## amorphous ternary oxide containing indium and zinc in a mole ratio of 2 to 1, Zn atom (bonded to 4 O; 3.53 Å from the defect) at an O vacancy holding one H (charge -1; as H on metal; the missing O was bonded to 3 In and 1 Zn; nearest metals In at 1.9 Å, In at 2.1 Å, In at 2.6 Å, Zn at 2.7 Å and In at 2.9 Å)
LAK on r²SCAN geometries results
remark: such values missed their lab check; a learned potential made the glass; it may ionize in a larger cell; metals trap two of the electrons, and in HSE06 such forms are almost never as stable as charge +1
quadrupole coupling C_Q of ⁶⁷Zn: 43.9 MHz

## amorphous ternary oxide containing indium and zinc in a mole ratio of 1 to 2, Zn atom (bonded to 5 O; to 4 O without the defect; 2.47 Å from the defect) at interstitial H (charge -1; as a hydroxyl; nearest metals Zn at 2.5 Å, Zn at 2.5 Å, In at 2.7 Å, In at 2.9 Å and Zn at 3.0 Å)
HSE06 on r²SCAN geometries results
remark: such values missed their lab check; a learned potential made the glass; it may ionize in a larger cell; metals trap two of the electrons, and in HSE06 such forms are almost never as stable as charge +1; includes a lasting rearrangement of the glass; the sign means little, as η is near 1
quadrupole coupling C_Q of ⁶⁷Zn: -9.6 MHz

## amorphous multicomponent oxide with In, Ga and Zn cations in a mole ratio of 2:1:3, Zn atom (bonded to 4 O; to 5 O without the defect; 2.43 Å from the defect) at an O vacancy holding one H (charge -1; as H on metal; the missing O was bonded to 1 In and 3 Zn; nearest metals Zn at 2.0 Å, Zn at 2.2 Å, In at 2.2 Å, Zn at 2.4 Å and Zn at 3.2 Å)
HSE06 on r²SCAN geometries results
remark: such values missed their lab check; a learned potential made the glass; it may ionize in a larger cell; metals trap two of the electrons, and in HSE06 such forms are almost never as stable as charge +1
quadrupole coupling C_Q of ⁶⁷Zn: 44.6 MHz

## a-InGaZnO4 (low density, 5.24 g/cc), Zn atom (neighbours O at 1.90, 1.97 and 1.98 Å; H at 1.72 Å; nearest metal Ga at 3.01 Å; 1.72 Å from the defect) at an O vacancy holding two H (charge 0; as two H on metals; the missing O was bonded to 1 In, 1 Ga and 1 Zn; nearest metals Ga at 1.7 Å, Zn at 2.0 Å, In at 2.6 Å, Zn at 3.0 Å and In at 3.6 Å)
r2SCAN meta-GGA results
remark: such values missed their lab check; a learned potential made the glass; includes a lasting rearrangement of the glass
quadrupole coupling C_Q of ⁶⁷Zn: -15.3 MHz
field-gradient asymmetry η: 0.45

## amorphous multicomponent oxide with In, Ga and Zn cations in a mole ratio of 2:3:1, Zn atom (bonded to 4 O at 1.93 to 2.02 Å), pristine, quenched model 5
LAK on r²SCAN geometries results
remark: such values missed their lab check; a learned potential made the glass
quadrupole coupling C_Q of ⁶⁷Zn: -11.1 MHz

## amorphous ternary oxide containing indium and zinc in a mole ratio of 1 to 1, Zn atom (bonded to 4 O; 2.58 Å from the defect) at interstitial H (charge -1; as a hydroxyl; nearest metals In at 2.6 Å, Zn at 2.6 Å, In at 2.6 Å, In at 2.9 Å and Zn at 2.9 Å)
HSE06 on r²SCAN geometries results
remark: such values missed their lab check; a learned potential made the glass; metals trap two of the electrons, and in HSE06 such forms are almost never as stable as charge +1; includes a lasting rearrangement of the glass
quadrupole coupling C_Q of ⁶⁷Zn: -24.7 MHz

## amorphous ternary oxide containing gallium and zinc in a mole ratio of 1 to 2, Zn atom (with a share of the trapped electrons; neighbours O at 1.92, 2.02 and 2.26 Å; nearest metal Ga at 2.38 Å; 4.93 Å from the defect) at an O vacancy holding one H (charge -1; as H on metal; the missing O was bonded to 1 Ga and 2 Zn; nearest metals Zn at 1.3 Å, Zn at 2.0 Å, Ga at 2.7 Å, Ga at 3.2 Å and Ga at 3.4 Å)
LAK on r²SCAN geometries results
remark: such values missed their lab check; a learned potential made the glass; metals trap two of the electrons, and in HSE06 such forms are almost never as stable as charge +1
quadrupole coupling C_Q of ⁶⁷Zn: 33.7 MHz
field-gradient asymmetry η: 0.85

## amorphous ternary oxide containing indium and zinc in a mole ratio of 5 to 1, Zn atom (bonded to 4 O; 2.55 Å from the defect) at interstitial H (charge -1; as a hydroxyl; nearest metals Zn at 2.5 Å, Zn at 2.7 Å, In at 2.8 Å, In at 2.8 Å and In at 2.9 Å)
LAK on r²SCAN geometries results
remark: such values missed their lab check; a learned potential made the glass; it may ionize in a larger cell; metals trap two of the electrons, and in HSE06 such forms are almost never as stable as charge +1
quadrupole coupling C_Q of ⁶⁷Zn: -22.1 MHz